Computed values

| compound | case | method | remark | result |
|---|---|---|---|---|
| gaseous TiClI⁺ | doublet, cation of: chloroiodotitanium | ωB97X-D3(BJ) | - | distance between Ti and Cl 2.123 angstrom; distance between Ti and I 2.452 angstrom; ∠Cl–Ti–I 122 ° |
| pristine Cu$_{2}$O(111) | ordered monolayer of the carboxylic acid C12H24O3 (R-COOH → RCOO* + H*, R = 11-hydroxyundecyl, H* on a surface anion), 1-molecule cell, 3.23 molecules/nm² | r2SCAN+rVV10 on rev-vdW-DF2 geometries | this kind of calculation missed its lab check; such changes were mostly too negative; a non-stoichiometric surface may be more stable; protons moved, so the layer isn't quite the equation's product; includes a rearrangement of the surface | work function shift relative to the uncoated surface, from the vacuum potential step in the absence of band bending -1.18 eV |
| InAs | interstitial F (F$_{\mathrm{i}}$), under the most favourable growth conditions for the dopant, Δμ_F = -3.54 eV relative to the elemental phase | r2SCAN+rVV10 with HSE06 band edges | a lower state may be missing; not checked against measurements | formation energy (charge +1, Fermi level at VBM) 1.50 eV; formation energy (charge -1, Fermi level at VBM) 1.25 eV; formation energy with the Fermi level at midgap 1.04 eV |
| additional germanium atom in the amorphous Si$_{3}$N$_{4}$ matrix | charge state 0, averaged over cells | r2SCAN | a learned potential made the glass; the guest binds to a flaw of the glass in some cells | Q$_{Bader}$(Ge) at the initial minimum of the migration path 0.63 e; net spin moment at the initial site of the migration path 0 μ_B; minimum Ge–neighbour separation at the beginning of the migration path 1.93 angstrom; strain energy of the glass in the initial state of migration 3.87 eV |